Simulation summary

With optB86b-vdW on r2SCAN geometries, we obtain for Be dissolved in cubic tantalum carbide (Fm-3m) (element-rich limits at μi = μi(pure element) or where a vacancy formation energy reaches zero, other compounds neglected) (remark: not checked against measurements) a Q_int (equilibrium, Ta-rich, from the most stable site) of 4.46 eV and a Q_int (equilibrium, C-rich, from the most stable site) of 4.27 eV.